DFT results

MGGAC run on CuCa2O2I (space group R-3m) (remark: doubtful) finished: hole eff. mass (directional harmonic avg.) = 4.072 mₑ
AM05 run on BaPdCuGa (space group R3m), -3% biaxial strain in the (0001) plane finished: calculated electronic band gap = 0.00 eV
rVV10 run on Re2S2SeTe (space group P3m1) finished: ΔEf = -0.05 eV per atom
DFT (PBEsol) run on ZnAlBiS (space group R3m) finished: average volume per atom = 25.5 Å^3/atom
hybrid DFT (HSE06) run on VNbHfSrO8 (space group Cm) finished: average volume per atom = 16.2 Å^3/atom
DFT (PBEsol) run on AlGaCu2S4 (space group I-42m) (remark: doubtful) finished: relative permittivity εr (electronic contribution, averaged over directions) = 7.702, static refractive index n(0) averaged over directions = 2.775
DFT (r2SCAN) run on LuBrI2 (space group P2_1/m) finished: ΔEf = -1.82 eV per atom
SevenNet-0 (machine-learned potential) run on ZrSc4O4 (space group I4/m) (remark: without LO-TO splitting) finished: ω_max(Γ) = 326 1/cm